First-principles data

When the reaction Ru(tmm)(CO)3 → Ru(tmm)(CO)2* + CO (Ru(tmm)(CO)3 = tricarbonyl(trimethylenemethane)ruthenium) at a full inhibitor layer of (dimethylamino)trimethylsilane (bound by SiMe3(NMe2) + H* → SiC3H9* + C2H7N; 2.8 per nm²), less one molecule per cell, on amorphous SiO2 surface with an OH density of 4.1 nm⁻² (1.45 nm² supercell, gas pressure 10 Pa) is calculated with transition-state theory on r²SCAN+rVV10 (remark: not checked against measurements; one patch of a glass that a learned potential made; the slab has a lower form; with estimated vibrations), the log10 of the desorption rate constant of the gaseous product in s⁻¹ at 250 °C is 12.9 and the log10 γ (γ = reaction probability per collision) at 250 °C is -18.5.
We ran transition-state theory on r²SCAN+rVV10 on the reaction C4H9S* → C4H8 + SH* at a full inhibitor layer of butanethiol (bound by BuSH + OH* → C4H9S* + H2O; 5.6 per nm²) on Cu2O(100) with 5.6 bridging OH per 100 Å² (model for the native oxide on copper) (1.43 nm² supercell) (remark: this method missed its lab check on layers' densities and losses) and found that its log10 of the desorption rate constant of the gaseous product in s⁻¹ at 250 °C is 12.3.